DFT results

Task: estimate the r2SCAN+rVV10 result for In$_{7}$S$_{10}$ [R32] (absolute temperature 300 K).
Answer: lattice thermal conductivity 1.2 W/(m·K), phonon thermal conductivity of the isotopically pure crystal 1.2 W/(m·K), lattice thermal conductivity at a grain size of 100 nm 0.74 W/(m·K), thermal diffusivity of the lattice 0.82 mm²/s, volumetric heat capacity at constant volume 1.44 MJ/(m³ K) and anharmonic phonon line width in % of frequency (heat-capacity-weighted average) 2.2

Q: What does r2SCAN+rVV10 give for YInSe3 [P3m1] (at 300 K)?
A: The lattice thermal conductivity along the a axis is 8.0 W/(m·K), the lattice thermal conductivity κ$_{l}$ in the b direction is 8.0 W/(m·K) and the κ$_{ph}$ ∥ c is 1.3 W/(m·K).

Q: What does r2SCAN+rVV10 give for Ba$_{3}$MnS$_{5}$ [I4/mcm] (absolute temperature 300 K)?
A: The lattice thermal conductivity is 0.80 W/(m·K), the phonon thermal conductivity of the isotopically pure crystal is 0.80 W/(m·K), the lattice thermal conductivity at a grain size of 100 nm is 0.68 W/(m·K), the thermal diffusivity of the lattice is 0.55 mm²/s, the volumetric heat capacity at constant volume is 1.45 MJ/(m³ K) and the anharmonic phonon line width in % of frequency (heat-capacity-weighted average) is 6.3.

Q: What does r2SCAN+rVV10 give for SbTeI [C2/m] (absolute temperature 600 K)?
A: The lattice thermal conductivity is 0.59 W/(m·K), the phonon thermal conductivity of the isotopically pure crystal is 0.59 W/(m·K), the lattice thermal conductivity at a grain size of 100 nm is 0.53 W/(m·K), the thermal diffusivity of the lattice is 0.51 mm²/s, the volumetric heat capacity at constant volume is 1.15 MJ/(m³ K) and the anharmonic phonon line width in % of frequency (heat-capacity-weighted average) is 6.3.

Q: What does r²SCAN give for SrVO$_{2}$(PO$_{4}$) [P2$_{1}$/c] (absolute temperature 600 K)?
A: The lattice thermal conductivity is 1.4 W/(m·K), the phonon thermal conductivity of the isotopically pure crystal is 1.4 W/(m·K), the lattice thermal conductivity at a grain size of 100 nm is 1.3 W/(m·K), the thermal diffusivity of the lattice is 0.49 mm²/s, the volumetric heat capacity at constant volume is 2.87 MJ/(m³ K) and the anharmonic phonon line width in % of frequency (heat-capacity-weighted average) is 4.9.

Q: What does r2SCAN+U give for Sr2Ni(BO3)2 [C2/m] (at 300 K)?
A: The lattice thermal conductivity along the a axis is 4.0 W/(m·K), the lattice thermal conductivity κ$_{l}$ in the b direction is 4.3 W/(m·K) and the κ$_{ph}$ ∥ c is 3.5 W/(m·K).

Task: estimate the r²SCAN result for HfZr$_{3}$O$_{8}$ [P-1] (absolute temperature 600 K).
Answer: lattice thermal conductivity 4.5 W/(m·K), phonon thermal conductivity of the isotopically pure crystal 4.5 W/(m·K), lattice thermal conductivity at a grain size of 100 nm 3.7 W/(m·K), thermal diffusivity of the lattice 1.4 mm²/s, volumetric heat capacity at constant volume 3.26 MJ/(m³ K) and anharmonic phonon line width in % of frequency (heat-capacity-weighted average) 3.6

Task: estimate the r²SCAN result for RbV$_{5}$S$_{8}$ [Cm] (absolute temperature 600 K).
Answer: lattice thermal conductivity 2.1 W/(m·K), phonon thermal conductivity of the isotopically pure crystal 2.1 W/(m·K), lattice thermal conductivity at a grain size of 100 nm 1.7 W/(m·K), thermal diffusivity of the lattice 0.95 mm²/s, volumetric heat capacity at constant volume 2.16 MJ/(m³ K) and anharmonic phonon line width in % of frequency (heat-capacity-weighted average) 3.0

Q: What does r²SCAN give for MgScRhO$_{4}$ [Imma] (absolute temperature 300 K)?
A: The lattice thermal conductivity is 37 W/(m·K), the phonon thermal conductivity of the isotopically pure crystal is 37 W/(m·K), the lattice thermal conductivity at a grain size of 100 nm is 15 W/(m·K), the thermal diffusivity of the lattice is 14 mm²/s, the volumetric heat capacity at constant volume is 2.70 MJ/(m³ K) and the anharmonic phonon line width in % of frequency (heat-capacity-weighted average) is 0.79.

Q: What does r²SCAN give for Li9NS3 [Pm-3m] (at 300 K)?
A: The lattice thermal conductivity is 3.6 W/(m·K), the phonon thermal conductivity of the isotopically pure crystal is 3.6 W/(m·K), the lattice thermal conductivity at a grain size of 100 nm is 3.1 W/(m·K), the thermal diffusivity of the lattice is 1.4 mm²/s, the volumetric heat capacity at constant volume is 2.61 MJ/(m³ K) and the anharmonic phonon line width in % of frequency (heat-capacity-weighted average) is 5.7.

Q: What does r²SCAN give for ScAsO$_{3}$ [C2/c] (absolute temperature 600 K)?
A: The lattice thermal conductivity is 2.8 W/(m·K), the phonon thermal conductivity of the isotopically pure crystal is 2.8 W/(m·K), the lattice thermal conductivity at a grain size of 100 nm is 2.3 W/(m·K), the thermal diffusivity of the lattice is 1.0 mm²/s, the volumetric heat capacity at constant volume is 2.81 MJ/(m³ K) and the anharmonic phonon line width in % of frequency (heat-capacity-weighted average) is 4.1.

Task: estimate the r2SCAN+rVV10 result for Ba2MnHfSe5 [Cmc21] (at 300 K).
Answer: lattice thermal conductivity 1.2 W/(m·K), phonon thermal conductivity of the isotopically pure crystal 1.2 W/(m·K), lattice thermal conductivity at a grain size of 100 nm 0.93 W/(m·K), thermal diffusivity of the lattice 0.84 mm²/s, volumetric heat capacity at constant volume 1.43 MJ/(m³ K) and anharmonic phonon line width in % of frequency (heat-capacity-weighted average) 2.6